Computed values

## Al$_2$AsP [P$\bar{4}$m2, #115], ε_[001] = +1.5%, uniaxial
DFT-LDA results
frequency of the lowest Γ-point optical mode (negative values denote imaginary frequencies): 116.4 cm⁻¹
average high-frequency dielectric constant: 8.964

## PbGe7 [P3m1]
GFN1-xTB (tight binding) results
frequency of the lowest Γ-point optical mode (negative values denote imaginary frequencies): 27.77 cm⁻¹

## Ir$_3$Si [Pm$\bar{3}$m, #221], at the lattice parameters of Ni$_3$Si
SevenNet-l3i5 (machine-learned potential) results
frequency of the lowest Γ-point optical mode (negative values denote imaginary frequencies): 144.2 cm⁻¹

## gamma-ZrH [P42/mmc], at 3 GPa
DFT-LDA results
frequency of the lowest Γ-point optical mode (negative values denote imaginary frequencies): 145.5 cm⁻¹